Computed values

rev-vdW-DF2//r²SCAN+rVV10 predicts that SiH$_{3}$ adsorbed on silicon (100)-(2×1) terminated with one Cl per dimer atom (coverage 0.85 per nm², reacted: SiH3Cl (with Cl from the surface, unbound)) (remark: not checked against measurements; other products may be lower) has a reactive adsorption energy from the gas (negative if exothermic) of -0.77 eV.

rev-vdW-DF2//r²SCAN+rVV10 predicts that NH$_{2}$ at the H-terminated 4H-SiC(0001) surface, one H atom per topmost Si (coverage 1.02 per nm², reacted: NH3 (with H from the surface, on Si)) (remark: not checked against measurements; electrons probably enter the slab's conduction band, so it's sensitive to the cell and method; other products may be lower) has a reactive adsorption energy from the gas (negative if exothermic) of -1.50 eV.

RPBE-D3//r²SCAN+rVV10 gives SiF4 adsorbed on dried amorphous SiO2, with strained, exposed Si and 1.4 free OH per nm² (coverage 0.69 per nm², reacted: split into SiF3 (on O) and F (on Si), 1 Si-F bond opened) (remark: the same calculation in r2SCAN+rVV10 missed its lab check; one small patch, and a learned potential made the glass; the surface is metastable, as it has a lower form; other products may be lower) a reactive adsorption energy from the gas (negative if exothermic) of -2.89 eV.

r²SCAN+rVV10 predicts that Co(CO)$_{3}$(NO) on Ru(0001)-(1×1)-H with H in fcc hollow sites (coverage 0.99 per nm², reacted: CoC3HNO4 (with H from the surface, on H and Ru)) (remark: not checked against measurements; other products may be lower) has a reactive adsorption energy from the gas (negative if exothermic) of -0.83 eV.

vdW-DF2 gives H$_{2}$O$_{2}$(ads) on clean Ti(0001) (coverage 0.84 per nm², reacted: split into 2 × OH (on Ti), 1 O-O bond opened) (remark: the same calculation in r2SCAN+rVV10 missed its lab check) a reactive adsorption energy from the gas (negative if exothermic) of -8.78 eV.

rev-vdW-DF2//r²SCAN+rVV10 predicts that F2 adsorbed on hydroxylated monoclinic HfO2(-111), with 2.3 terminal OH and 2.3 bridging OH per nm² (coverage 0.76 per nm², reacted: split into 2 × F (on Hf), 1 F-F bond opened) (remark: not checked against measurements; other products may be lower) has a reactive adsorption energy from the gas (negative if exothermic) of -4.33 eV.

rev-vdW-DF2//r²SCAN+rVV10 gives acetylacetone (enol) adsorbed on Si0.5Ge0.5(100), with OH on each dimer's Si and H on its Ge, on alternate sides of the row (coverage 0.82 per nm², reacted: 1 of its O on 1 Si, 1 of its C on 1 Ge, inserted into a surface bond, and in the surface 1 Ge-Si bond opened) (remark: not checked against measurements; one random arrangement of the alloy; other products may be lower) a reactive adsorption energy from the gas (negative if exothermic) of -0.80 eV.

HSE06-D3//r²SCAN+rVV10 gives H2O adsorbed on bare monoclinic ZrO2(001) (coverage 0.93 per nm², reacted: split into OH (on Zr) and H (on O), 1 O-H bond opened) (remark: the surface is metastable, as it has a lower form; other products may be lower) a reactive adsorption energy from the gas (negative if exothermic) of -2.57 eV.

HSE06-D3//r²SCAN+rVV10 predicts that Zr(NEtMe)4 adsorbed on amorphous Al2O3 with 7.2 OH per nm² (coverage 0.45 per nm², reacted: ZrC12H33N4 (with H from the surface, on O)) (remark: not checked against measurements; one small patch, and a learned potential made the glass; the surface is metastable, as it has a lower form; other products may be lower) has a reactive adsorption energy from the gas (negative if exothermic) of -2.63 eV.

rev-vdW-DF2 gives SiMe3Cl adsorbed on bare C54-TiSi2(001) (coverage 0.64 per nm², reacted: split into SiC3H9 (on Si and Ti) and Cl (on Ti), 1 Si-Cl bond opened) (remark: not checked against measurements; the thin slab distorts; the surface is metastable, as it has a lower form; other products may be lower) a reactive adsorption energy from the gas (negative if exothermic) of -1.78 eV.

r²SCAN+rVV10 gives SnCl$_{4}$(ads) on clean Co(0001) (coverage 1.19 per nm², reacted: split into Sn (on Co) and 4 × Cl (on Co), 4 Sn-Cl bonds opened) (remark: this method missed its lab check) a reactive adsorption energy from the gas (negative if exothermic) of -5.74 eV.

rev-vdW-DF2 gives ClF$_{3}$ on the unpassivated, Ti-terminated (111) surface of TiN (coverage 1.08 per nm², reacted: split into Cl (on Ti) and 3 × F (on Ti), 3 Cl-F bonds opened) (remark: the same calculation in r2SCAN+rVV10 missed its lab check) a reactive adsorption energy from the gas (negative if exothermic) of -17.86 eV.

ωB97M-V//r²SCAN+rVV10 predicts that hexafluoroacetylacetone (enol) adsorbed on amorphous InGaZnO4 with 6.9 OH per nm² (coverage 0.86 per nm², reacted: split into C5HO2F6 (on Ga) and H (on O), 1 O-H bond opened) (remark: not checked against measurements; one small patch, and a learned potential made the glass; the surface is metastable, as it has a lower form; other products may be lower) has a reactive adsorption energy from the gas (negative if exothermic) of -2.00 eV.

ωB97M-V//r²SCAN+rVV10 gives hydroxylated β-Ga$_{2}$O$_{3}$(010) (5.8 terminal + 5.8 bridging OH per nm²) with adsorbed HCl (coverage 0.73 per nm², reacted: split into Cl (on Ga) and H (on O), 1 Cl-H bond opened) (remark: not checked against measurements; other products may be lower) a reactive adsorption energy from the gas (negative if exothermic) of -1.39 eV.

rev-vdW-DF2 gives Si$_{2}$Cl$_{6}$(ads) on clean Ir(111) (coverage 0.98 per nm², reacted: split into SiCl2 (on Ir), SiCl3 (on Ir) and Cl (on Ir), 1 Si-Si and 2 Si-Cl bonds opened and 1 Si-Cl bond formed) (remark: the same calculation in r2SCAN+rVV10 missed its lab check; other products may be lower) a reactive adsorption energy from the gas (negative if exothermic) of -3.77 eV.

r²SCAN+rVV10 predicts that O3 adsorbed on bare Ge(100), with buckled dimers (p(2×2)) (coverage 0.78 per nm², reacted: split into O (on Ge) and O2 (on Ge), 1 O-O bond opened) (remark: this method missed its lab check; other products may be lower) has a reactive adsorption energy from the gas (negative if exothermic) of -6.45 eV.

ωB97M-V//r²SCAN+rVV10 predicts that NF3 adsorbed on amorphous Si3N4 with 4.3 NH2 and 4.3 NH per nm² (coverage 0.86 per nm², reacted: split into N2 (with N from the surface, unbound), 2 × F (on Si) and HF (with H from the surface, unbound), 3 F-N bonds opened) (remark: not checked against measurements; one small patch, and a learned potential made the glass; the surface is metastable, as it has a lower form; other products may be lower) has a reactive adsorption energy from the gas (negative if exothermic) of -8.82 eV.

vdW-DF2 predicts that CF2 adsorbed on bare RuAl(110) (coverage 1.00 per nm², reacted: split into CF (on Ru) and F (on Al), 1 C-F bond opened) (remark: the same calculation in r2SCAN+rVV10 missed its lab check; other products may be lower) has a reactive adsorption energy from the gas (negative if exothermic) of -3.88 eV.

HSE06-D3//r²SCAN+rVV10 gives TiCl4 adsorbed on bare bixbyite In2O3(111) (coverage 0.56 per nm², reacted: split into TiCl3 (on In and O) and Cl (on In), 1 Ti-Cl bond opened) (remark: not checked against measurements; other products may be lower) a reactive adsorption energy from the gas (negative if exothermic) of -3.43 eV.

ωB97M-V//r²SCAN+rVV10 predicts that atomic O adsorbed on GaN(0001), with H on three in four of the top Ga atoms (coverage 0.95 per nm², reacted: OH (with H from the surface, on Ga)) (remark: not checked against measurements; the slab has an unscreened polarization field; other products may be lower) has a reactive adsorption energy from the gas (negative if exothermic) of -5.73 eV.

ωB97M-V//r²SCAN+rVV10 gives SiCl$_{4}$ adsorption complex on hydroxylated wz-ZnO(10-10) (3.0 terminal OH/nm², 3.0 bridging OH/nm², 3.0 H$_{2}$O/nm²) (coverage 0.75 per nm², reacted: split into SiOHCl3 (with OH from the surface, unbound) and Cl (on Zn), 1 Si-Cl bond opened) (remark: not checked against measurements; other products may be lower) a reactive adsorption energy from the gas (negative if exothermic) of -1.81 eV.

rev-vdW-DF2 predicts that SiMeCl3 adsorbed on bare W(110) (coverage 0.88 per nm², reacted: split into SiCH3 (on W) and 3 × Cl (on W), 3 Si-Cl bonds opened) (remark: the same calculation in r2SCAN+rVV10 missed its lab check; other products may be lower) has a reactive adsorption energy from the gas (negative if exothermic) of -4.77 eV.

r²SCAN+rVV10 predicts that Et2Zn on a clean Pd(111) surface (coverage 0.95 per nm², reacted: split into ZnC2H5 (on Pd) and C2H5 (on Pd), 1 Zn-C bond opened) (remark: this method missed its lab check) has a reactive adsorption energy from the gas (negative if exothermic) of -2.80 eV.

RPBE-D3//r²SCAN+rVV10 predicts that the TiCl$_{4}$ + bare rutile TiO$_{2}$(110) system (coverage 0.87 per nm², reacted: split into TiCl2 (on O) and 2 × Cl (on Ti), 2 Ti-Cl bonds opened) (remark: not checked against measurements; depends on the slab's thickness; other products may be lower) has a reactive adsorption energy from the gas (negative if exothermic) of -1.74 eV.